Calculated properties

With HSE06 ΔSCF on r2SCAN+rVV10 geometries, we obtain for a surface Hf atom (bonded to 6 O, and to N of the adsorbate; 1.8 Å below the adsorbate-free surface's top heavy atom) beside the adsorbed product of the step O-H* + O-Sn(NMe2)3* → (O)2Sn(NMe2)2* + HNMe2 (earlier: Sn(NMe2)4 binds at O-H and loses NMe2 as HNMe2) on hydroxylated monoclinic HfO2(-111), with 2.3 terminal OH and 2.3 bridging OH per nm² (coverage 0.76 per nm²) (remark: its lab check passed, but had no case like this; the product may have lower forms; less sure for a transition metal in a compound) a core-level Hf 4f7/2 binding-energy shift (relative to the substrate's own line) of 0.09 eV.